Simulation summary

Crystal  Symmetry  Method  Result
C12H30N2O7  R3  r2SCAN+rVV10  number of 2p electrons per nitrogen atom in filled states 3.1; occupied N 2p band centre relative to the VBM -5.42 eV
LuMg2 Laves phase  -  r2SCAN meta-GGA  number of 5d electrons per lutetium atom in filled states 2.4; normalized first moment of the occupied Lu 5d projected density of states about EF -1.34 eV; number of 4f electrons per lutetium atom in filled states 14; normalized first moment of the occupied Lu 4f projected density of states about EF -5.61 eV
La3Ru  Cmcm  r2SCAN meta-GGA  number of 5d electrons per lanthanum atom in filled states 2.2; normalized first moment of the occupied La 5d projected density of states about EF -1.53 eV; number of 4f electrons per lanthanum atom in filled states 0.2; normalized first moment of the occupied La 4f projected density of states about EF -1.50 eV; number of 4d electrons per ruthenium atom in filled states 7.4; normalized first moment of the occupied Ru 4d projected density of states about EF -2.12 eV
C13H11FO4  P-1  r2SCAN+rVV10  number of 2p electrons per carbon atom in filled states 2.7; occupied C 2p band centre relative to the VBM -4.59 eV; number of 1s electrons per hydrogen atom in filled states 0.7; occupied H 1s band centre relative to the VBM -4.66 eV; number of 2p electrons per oxygen atom in filled states 4.5; occupied O 2p band centre relative to the VBM -3.51 eV